CsCl-type GaCo; TM; formation energy -0.38 eV/atom; vs experiment: formation enthalpy -71 kJ/mol (B2)
ZnKP (No. 194); DFT-r2SCAN; lattice thermal conductivity along the c axis at 300 K 2.761 W/(m K)